1. rhombohedral Ag2 Cl6 Pb1 Sr1 in R-3: r²SCAN+rVV10 band center ε_3p − E_VBM of occupied Cl states -2.52 eV
2. Cs2Tl3InI6 in C2/m: r²SCAN+rVV10 band center ε_5s − E_VBM of occupied In states -2.73 eV, 5p orbital population per In atom (occupied states) 0.9, 5p orbital population per I atom (occupied states) 5.4, band center ε_5p − E_VBM of occupied I states -1.61 eV
3. orthorhombic Ba2 La2 Se5 in Cmce: r²SCAN+rVV10 band center ε_4p − E_VBM of occupied Se states -1.69 eV
4. trigonal Gd1 Li3 Sb2 in P-3m1: r2SCAN band center ε_5p − E_VBM of occupied Sb states -2.38 eV
5. rhombohedral Cl1 Cu3 S3 Te1 in R3m: r2SCAN band center ε_3p − E_VBM of occupied S states -4.33 eV, 3p orbital population per Cl atom (occupied states) 5.6, band center ε_3p − E_VBM of occupied Cl states -3.87 eV
6. orthorhombic As2 Cs1 Se3 in Pnma: r²SCAN+rVV10 band center ε_4p − E_VBM of occupied Se states -2.11 eV
7. CsCuSc2S4 in Cmcm: r2SCAN band center ε_3p − E_VBM of occupied S states -3.12 eV
8. monoclinic As1 Ga3 Se1 Te2 in Cm: r²SCAN+rVV10 band center ε_4p − E_VBM of occupied Se states -2.27 eV
9. tetragonal Cs2 I5 In1 in I4mm: r²SCAN+rVV10 band center ε_5p − E_VBM of occupied I states -1.23 eV
10. monoclinic Ba3 Lu1 Sb3 in C2/c: r²SCAN+rVV10 band center ε_5s − E_VBM of occupied Sb states -8.50 eV, 5p orbital population per Sb atom (occupied states) 4.6, band center ε_5p − E_VBM of occupied Sb states -1.66 eV
11. monoclinic Se1 Te1 Tl4 in P21/m: r²SCAN+rVV10 band center ε_5p − E_VBM of occupied Te states -1.77 eV, 4p orbital population per Se atom (occupied states) 4.5, band center ε_4p − E_VBM of occupied Se states -1.94 eV
12. tetragonal Ag1 Cl4 In1 in P-42c: r²SCAN+rVV10 band center ε_3p − E_VBM of occupied Cl states -2.27 eV